Simulation summary

Crystal; Space group; Method; Energy of formation [eV per atom]
HfSn3O8; P2/m; r2SCAN; -2.34